VMo2CrN4 [P3m1], Ta substituting for V, 1 in 4 by r2SCAN (remark: doubtful: it includes the strain energy of another functional's geometry) => substitution energy -0.16 eV
rhombohedral PtNi3 [#166], (10-10) slab, slab thickness = 6.8 Å by r2SCAN => mean distance to the nearest neighbour 2.435 Å, distance between the film's outermost nuclei 6.027 Å, shortest distance between two atoms 2.367 Å
tetragonal ordered Cd0.25Hg0.5Zn0.25Te [#115], Cd_Zn[0] defect, 32-atom supercell, referenced to the pure elements by PBEsol => defect formation energy 0.00 eV
monoclinic ordered SnHf0.25Zr0.75S3 [#6] by PET-OMAD-S (machine-learned potential) => shear modulus (Hill average) 18.58 GPa, Young's modulus (Hill average) 46.08 GPa, highest zone-centre vibration of the computed cell 327.1 cm⁻¹, energy of mixing from SnZrS3 and SnHfS3 in the Pnma structure 0.062 meV/atom, Poisson's ratio (Hill average) 0.240, longitudinal speed of sound in a polycrystal 3.391 km/s
MnCrPt6 [P4/mmm] by HSE12s (remark: doubtful: it includes the strain energy of another functional's geometry) => energy of mixing from MnPt3 and CrPt3 in the Pm-3m structure -9.867 meV/atom
monoclinic CuZnF5 [#15], O_F defect (site 1 of 3), 1-in-20 replacement by B3LYP (remark: not the ground state) => computed gap between filled and empty levels 2.278 eV, net spin moment of the cell 9 μB, largest spin moment on one atom 1.282 μB
Ti6VRh5 [Cmmm], (010) surface, 19.3 Å film by PBEsol => density of states within about 0.2 eV of the Fermi level 0.804 states/eV per atom
orthorhombic Ti3Nb [#38], (010) slab, slab thickness = 6.3 Å by PBEsol => computed band gap 0.00 eV [measured: bulk Ti3Nb (phase not stated): band gap = 0 eV (a metal, no gap)]
tetragonal La2Pd4P3 [#119], (100) slab, slab thickness = 8.3 Å by r2SCAN => density of states within about 0.2 eV of the Fermi level 0.503 states/eV per atom
cubic Ca4Po3Te [#221] by HSE06 => shear modulus (Hill average) 22.94 GPa, Young's modulus (Hill average) 57.48 GPa, energy of mixing from CaPo and CaTe in the Fm-3m structure 4.007 meV/atom, Poisson's ratio (Hill average) 0.253, longitudinal speed of sound in a polycrystal 3.542 km/s, transverse speed of sound in a polycrystal 2.037 km/s
delafossite AgInO2 [R-3m], Al substituting for Ag, 1 in 16 by r2SCAN => lattice constant a 3.294 Å, lattice constant c 18.88 Å, mean distance from the doped site to its 2 nearest neighbours 1.799 Å, change in volume per atom 0.160 %
rhombohedral MgLaAu4Zn2 [#166], (10-10) slab, slab thickness = 3.9 Å by HSE06 (remark: doubtful: it includes the strain energy of another functional's geometry) => surface energy 0.93 J/m²